According to rev-vdW-DF2, CHCHCHCHC on Al/Ni-terminated NiAl(110) (remark: this method missed its lab check) has a formation energy (against CH4(g) and H2(g)) of 6.27 eV.

At the RPBE//rev-vdW-DF2 level, Ru(dmbd)(CO)2 adsorbed on Ru(10-15) (dmbd: 2,3-dimethylbutadiene) (remark: the same calculation in rev-vdW-DF2 missed its lab check; a bond is so stretched that an adsorbate may be little more than its pieces) shows a formation energy (against Ru(s), CH4(g), H2O(g) and H2(g)) of 8.00 eV.

At the HISS level, oxygen vacancy (V_O) in the vicinity of the Al2O3/Si(001) interface (1.4 Å into the amorphous Al2O3 from interface 1, the upper (001) face of Si against Al2O3, at a site bonded to 2 Al + 1 Si, Fermi level at the VBM of Si, against O2 molecules) (remark: one site in one model; a lower structure may be missing; not checked against measurements) shows a formation energy (charge +2) of 4.80 eV.

At the DD-PBE0 level, nitrogen incorporated in place of oxygen in an amorphous oxide of In, Ga and Zn in the atomic ratio 3:1:2 (at an O site originally bonded to Ga at 1.85 Å, Zn at 2.02 Å, Zn at 2.05 Å, In at 2.11 Å, Fermi level at the conduction band minimum, against ½N2 and ½O2) (remark: a learned potential made the glass; not checked against measurements, and a related check on crystals missed; one site in one model; includes a lasting rearrangement of the glass) shows a formation energy (charge +1) of 5.40 eV.

At the r2SCAN+rVV10//rev-vdW-DF2 level, SiH3SiH2* on Si-terminated CoSi2(111) precovered by SiCl* at 5.4 nm⁻² (1.12 nm² cell) (remark: the same calculation in rev-vdW-DF2 missed its lab check on clean surfaces) shows a formation energy (against SiH4(g) and H2(g)) of -0.98 eV.

According to optB88-vdW//rev-vdW-DF2, incoming O atom adsorbed on Ir(211) with 7.7 O per nm² already on the surface (1.82 nm² cell) (remark: the same calculation in rev-vdW-DF2 missed its lab check on clean surfaces) has a formation energy (against H2O(g) and H2(g)) of 1.02 eV.

At the RPBE//rev-vdW-DF2 level, TaBr adsorbed on Si-terminated TaSi2(10-12) (remark: the same calculation in rev-vdW-DF2 missed its lab check) shows a formation energy (against Ta(s), HBr(g) and H2(g)) of -1.67 eV.

At the rev-vdW-DF2 level, Mo(PF)F/Mo(110) (remark: this method missed its lab check) shows a formation energy (against Mo(s), HF(g), PH3(g) and H2(g)) of -3.16 eV.